DFT results

* InGaZnO4 (amorphous, low density, 5.53 g/cm³), O atom (neighbours Zn at 1.88 Å (which has 3 O), Zn at 1.93 Å (4 O), In at 2.01 Å (4 O); 3.39 Å from the defect) at an O vacancy (charge +2; the missing O was bonded to 2 In and 1 Zn; nearest metals Zn at 2.8 Å, In at 2.9 Å, Zn at 3.2 Å, In at 3.3 Å and Ga at 3.6 Å): r²SCAN with a full core hole (remark: such values missed their lab check; a learned potential made the glass) shift of the onset of the O K-edge absorption (relative to the same atom without the defect) -0.14 eV, shift of the centroid of the O K-edge absorption (relative to the same atom without the defect) -0.08 eV